DFT results

crystal; system; method; remark; result
GaAlAs2 (P-4m2) with Si on 3.12% of the Al sites (3.4×10²⁰ cm⁻³); ordered alloy, periodic array of neutral dopants, at the undoped r2SCAN lattice, no spin-orbit coupling; DFT-r2SCAN; not checked against measurements; calculated band gap of the pristine host 1.448 eV
2H-MoTe₂ (space group P63/mmc) doped with 1.6×10²¹ cm⁻³ selenium occupying 6.25% of the tellurium sites; bulk layered crystal, periodic array of neutral dopants, at the undoped r2SCAN+rVV10 lattice, no spin-orbit coupling; r2SCAN on r2SCAN+rVV10 geometries; not checked against measurements; "calculated band gap of the pristine host 0.878 eV; calculated doped-supercell band gap (filled to empty bands, sampled k-points) 0.863 eV"
Zn₂SnO₄ (P₄₁₂₂) with 12.5% of the Zn sites occupied by Ti (3.1×10²¹ cm⁻³); periodic array of neutral dopants, site beside 6 O, at the undoped r2SCAN lattice, no spin-orbit coupling; DFT-r2SCAN; not checked against measurements; calculated band gap of the pristine host 2.006 eV
N-doped Si₃Ge (P-4m2, 3.12% of Ge sites substituted, 3.8×10²⁰ cm⁻³); ordered alloy, periodic array of neutral dopants, at the undoped r2SCAN lattice, site symmetry m, no spin-orbit coupling; LAK on r2SCAN geometries; not checked against measurements; calculated band gap of the pristine host 0.928 eV
Mn-substituted SnO₂ (P42/mnm, Sn-site dopant fraction x = 4.17%, N_Mn = 1.1×10²¹ cm⁻³); periodic array of neutral dopants, at the undoped r2SCAN lattice, no spin-orbit coupling; HSE06 on r2SCAN geometries; not checked against measurements; "calculated band gap of the pristine host 2.828 eV; calculated doping-induced band gap change between the host-like band edges 0.035 eV; calculated doped-supercell band gap (filled to empty bands, sampled k-points) 2.834 eV"
Ge-doped InAlP₂ (P-4m2, 3.12% of Al sites substituted, 3.4×10²⁰ cm⁻³); ordered alloy, periodic array of neutral dopants, at the undoped r2SCAN lattice, no spin-orbit coupling; DFT-r2SCAN; not checked against measurements; calculated band gap of the pristine host 1.920 eV
Ia-3 phase of In₂O₃ with rhenium incorporated at 3.12% of its indium sites (9.5×10²⁰ dopants per cm³); periodic array of neutral dopants, site beside 6 O, at the undoped r2SCAN lattice, site symmetry -3, no spin-orbit coupling; HSE06 on r2SCAN geometries; not checked against measurements; calculated band gap of the pristine host 2.587 eV